- monoclinic hafnium(IV) oxide (#14), F_i–H_i complex, net spin moment: 1 μB for charge -1, 0 μB for charge -2, metastable defect configuration for charge -2: r2SCAN meta-GGA (remark: one charge is never the lowest (negative U); the pair isn't bound at some charges; one charge would lose its carrier to a band; the host also self-traps holes; such values missed their lab check) PL FWHM (0 K, hole capture, initial charge -2) 0.43 eV